We ran PW6B95-D3(BJ)//ωB97X-D3(BJ) on the vapor-phase conversion of In(CH₃)₃ and SiH₂Cl₂ into InH(CH₃)₂ and SiHCl₂CH₃ by exchange of ligands (remark: not checked against measurements) and found that its activation enthalpy at 298 K (from separated reactants, singlet path) is 68.2 kJ/mol.

When Co on Pd's site in free-standing monolayer PdSe2 (pentagonal) is calculated with HSE06 (remark: a hybrid suits the metal reservoir poorly; not checked against measurements), the formation energy when neutral (from hcp Co and fcc Pd) is 0.51 eV.

We ran RPBE-D3//r2SCAN+rVV10 on HfCl₄ adsorbed at a hydroxylated wurtzite ZnO(0001) surface bearing 5.6 OH in bridging sites per nm² (coverage 0.92 per nm², intact) (remark: not checked against measurements; the slab has an unscreened polarization field; a bond of the surface opens) and found that its adsorption energy (negative if bound) is -3.42 eV.

We ran r2SCAN+rVV10 on Hf₀.₅Zr₀.₅O₂ (polar orthorhombic, No. 29) doped with Y and Ta on 6.25% and 6.25% of the cation sites respectively (stress-free, one quasi-random Hf14Zr14Y2Ta2O64 cell) and found that its volume per cation site is 33.66 Å³ and its mean polar displacement of the anions from their fluorite sites is 0.285 Å.

We ran PBE0-D3(BJ)//ωB97X-D3(BJ) on gaseous Mo(EtCp) (name: (ethylcyclopentadienyl)molybdenum) (remark: not checked against measurements) and found that its adiabatic ionization energy (the cation is rearranged) is 5.55 eV, its vertical electron affinity is 0.80 eV, its adiabatic electron affinity is 0.96 eV and its anion vertical detachment energy is 1.07 eV.

When a Cl atom (bonded to 2 Zn of the surface) of reacted MoO2Cl2 (split into ClMoO2 (on Ga and O) and Cl (on Zn)) on bare amorphous InGaZnO4 (coverage 0.86 per nm²) is calculated with HSE06 ΔSCF on r2SCAN+rVV10 geometries (remark: not checked against measurements; one small patch, and a learned potential made the glass; other products may be lower), the core-level Cl 2p3/2 binding-energy shift (relative to Cl bonded to Mo in gaseous MoO2Cl2) is -1.91 eV.

When the reaction OctPO3H2 → C8H18O3P* + H* (by C-H scission; OctPO3H2 = octylphosphonic acid) on bare Cu(111) (1.48 nm² cell, gas at 10 Pa) is calculated with transition-state theory on rev-vdW-DF2//r2SCAN+rVV10 (remark: this method missed its lab check on sticking probabilities; crowded by its periodic images; with estimated vibrations), the log10 of the rate constant of the reaction from the adsorbed state in s⁻¹ (250 °C) is -1.2.

We ran ωB97M-V//ωB97X-D3(BJ) on gaseous C3H8 (name: propane) and found that its adiabatic ionization energy is 10.68 eV.

We ran ωB97X-D3(BJ) on the vapor-phase conversion of SnCl₄ and Al(CH₃)₃ into Sn(CH₃)Cl₃ and Al(CH₃)₂Cl by exchange of ligands and found that its reaction entropy at 298 K and 1 bar is 18.7 J/(mol K) and its zero-point contribution to the reaction enthalpy is 4.6 kJ/mol.

We ran a collision-limit estimate on ωB97M(2)//PBE0-D3(BJ) on the gas-phase reaction MoCl(NMe2)4 → Mo(NMe2)4 + Cl (remark: not checked against measurements; the functionals disagree widely) and found that its log10 of an upper bound on the high-pressure rate constant in s⁻¹ (200 °C) is -16.4, its log10 of an upper bound on the high-pressure rate constant in s⁻¹ (300 °C) is -10.9 and its log10 of an upper bound on the high-pressure rate constant in s⁻¹ (400 °C) is -7.0.

When interstitial B diffusion in Ti [P6₃/mmc, hexagonal] is calculated with r2SCAN (remark: this method missed its lab check on diffusivities), the migration barrier for diffusion in three dimensions (without zero-point energy) is 1.43 eV and the migration barrier for diffusion in three dimensions (with zero-point energy) is 1.39 eV.

We ran r2SCAN+rVV10 + SOC on O on N's site in free-standing monolayer h-BN (remark: the conduction band edge is a weakly bound state; such values missed their lab check) and found that its transition level below conduction band (+1/0) is 1.84 eV.